| compound | space group | theory | remark | energy relative to the composition-weighted average of RuCo4Ga3 and RuCo4In3 in their P4/mmm forms [meV atom⁻¹] |
|---|---|---|---|---|
| RuCo4InGa2 | I4/mmm, tetragonal | DFT (r2SCAN) | doubtful: it includes the strain energy of another functional's geometry | 74.13 |
| RuCo4In2Ga | I4mm, tetragonal | DFT (r2SCAN) | doubtful: it includes the strain energy of another functional's geometry | 26.40 |